Calculated properties

According to HISS, a ZnTa2O6(1 0 0) slab in Imm2 (8.4 Å film) has a theoretical direct band gap of 5.656 eV. As measured, bulk ZnTa2O6 (Pbcn) has a band gap of 4.36 eV.
According to PET-OMAD-S (machine-learned potential), MoW2Ge3Si3 in Amm2 has a bulk modulus B of 196 GPa.
According to MACE-MPA-0 (machine-learned potential), Sc_Ta in TaRhCo4 in F-43m (1 in 4) has an energy of substitution of -0.1 eV.
According to optB86b-vdW, Ca2MgPd3As4 in P-4m2 has a density of states N(E) averaged over approximately EF ± 0.4 eV of 0.362 states/eV per atom.
According to r2SCAN meta-GGA, PtNiO2 in R-3m (remark: not the ground state) has a density of states N(E) averaged over approximately EF ± 0.2 eV of 0.394 states/eV per atom, a Fermi-surface average of vF of 4.603 10⁵ m/s, a spin polarisation in the vicinity of the Fermi level of 75.20 % and a maximum spin magnetic moment on a single atom of 1.143 μ_B.
According to GGA-PBEsol, a neutral Ge vacancy (next to 3 Hf and 6 Rh) in HfRhGe in P31m (27-atom cell, from the pure elements) has an energy of formation of 1.8 eV.
At the r²SCAN+D3(BJ)-ATM level, Cd_Al in BaBi2Al2O7 in R32 (25% Cd) shows a total spin moment ms of the cell of 1 μ_B and a maximum spin magnetic moment on a single atom of 0.362 μ_B.
At the MS-PBEl level, VAsTe in Immm shows a density of states N(E) averaged over approximately EF ± 0.4 eV of 0.445 states/eV per atom, a spin polarisation in the vicinity of the Fermi level of 35.44 % and a maximum spin magnetic moment on a single atom of 1.194 μ_B.
At the r²SCAN+SOC level, the (110) surface of CrAl4 in I4/m (9.1 Å film) (remark: doubtful: it includes the strain energy of another functional's geometry) shows a γ_surf of 1.5 J m-2.
According to HSE06 hybrid DFT, a Fe4Rh5Cu(1 0 1) slab in P4/mmm (11.7 Å film) has a theoretical energy gap of 0.0 eV.
According to MVS, a Cr2B(1 0 1) slab in I4/mcm (11.4 Å film) has a work function Φ of 4.3 eV. When Cr2B (phase not stated) is measured, the work function is 2.58 eV (298 K).
According to HSE06 hybrid DFT, a (110)-oriented film of TiAg2Al (about 8 Å thick, with W for the outermost Ti) has a theoretical energy gap of 0.0 eV.
According to vdW-DF-cx, a La2PtN2(0 0 1) slab in I4/mmm (12.6 Å film) (remark: doubtful: it includes the strain energy of another functional's geometry) has a γ_surf of 1.7 J m-2.
According to r²SCAN+SOC, a neutral H interstitial in ZrRh8Sb2 in Immm (33-atom cell) has a density of states N(E) averaged over approximately EF ± 0.4 eV of 0.722 states/eV per atom.
According to r2SCAN meta-GGA, CrCo4Rh4 in Cm (remark: doubtful: the cells may be in different spin or electronic states, so their differences needn't come from the stated change) has an E_form of 0.1 eV atom⁻¹.
At the r2SCAN meta-GGA level, LuAg4 in I4/m shows an a-axis lattice constant of 6.696 Å, a c lattice constant of 4.151 Å, a theoretical density of 10.82 g/cm^3, an average distance from each atom to its closest neighbor of 2.941 Å and a minimum interatomic distance of 2.932 Å. Measurements on it find a = 6.67, c = 4.158 Å (MoNi4 type (D1a), powder).